Calculated properties

TiO2 in the anatase structure with 1 interstitial Zn accompanying 1 Zn-for-Ti substitution per 8 formula units (most stable configuration found, fully relaxed cell, P1 symmetry, ideal anatase axes with a ≤ b) was studied in GGA-PBEsol (remark: not checked against measurements), where its cell parameter a equals 3.806 Å, its lattice constant b equals 3.899 Å, its c lattice parameter equals 9.467 Å, its V_cell/Z equals 35.12 Å3 and its maximum deviation of the cell angles from 90° equals 0.2 degrees.